Calculated properties

With PET-OMat-S (machine-learned potential), we obtain for ordered GaP₀.₂₅As₀.₂₅Sb₀.₅ (space group #1) a ΔHf of -0.22 eV/atom. With rev-vdW-DF2, we obtain for ordered W₀.₂₅Mo₀.₇₅Te₂ (space group #25) (uniaxial [001] strain of +2%, laterally clamped) (remark: doubtful) a directionally averaged hole effective mass (harmonic mean) of 1.406 m0 and an E(ε) − E(0) of 3.717 meV/atom. Calculations on magnesium silicon nitride (MgSiN₂) (space group #187) with PBEsol (remark: doubtful) yield a ΔHf of 0.38 eV/atom. With PET-MAD-S 1.6 (machine-learned potential), we obtain for bismuth oxysulfide (Bi₂O₂S) (space group #139) a lowest q = 0 optical phonon frequency ν_opt (minus sign if imaginary) of 26.04 cm⁻¹.